DFT results

PBEsol on rescaled r²SCAN geometries predicts that a free-standing [110] nanowire (d = 0.49 nm) of RuAl (space group Pm-3m) (6 atoms per unit cell, composition Al3Ru3) (remark: partly reconstructed from the ideal cut; functionals differ widely on its moments; its moments gain little, and may vanish with more k-points) has an electronic density of states at the Fermi energy, N(E_F) of 1.14 states/(eV atom).

PBEsol on rescaled r²SCAN geometries predicts that a freestanding 0.72 nm thick membrane with (100) surface orientation, made of NiAl (space group Pm-3m) (5 atomic layers, Al-terminated on both sides, ordered F adlayer of 6.1 atoms/nm² on the top surface) has a Fermi-level DOS normalized per conductor atom of 0.395 states/(eV atom).

r²SCAN gives a freestanding 0.27 nm thick membrane with (11-20) surface orientation, made of Ru (space group P63/mmc) (2-layer slab) (remark: magnetic here, unlike the bulk, perhaps spuriously; functionals differ widely on its moments) an electronic density of states at the Fermi energy, N(E_F) of 1.06 states/(eV atom).